First-principles data

Within DD-PBE0 on HSE06 geometries, a N substitutional on O next to a Si substitutional on Al in α-Al2O3 [R-3c, rhombohedral] (charge +1, spin 1/2, about C1 symmetry, nucleus: O with 4 Al at 1.85 to 2.02 Å, 2.69 Å from the atom with the most spin) is found to have an isotropic ¹⁷O hyperfine constant A_iso of -11.0 MHz, an axial component of the ¹⁷O hyperfine tensor, (A∥ − A_iso)/2 of -5.38 MHz, a nuclear quadrupole coupling constant of ¹⁷O of 2.41 MHz and a site spin magnetisation (Voronoi-cell integration) of 0.030 electrons.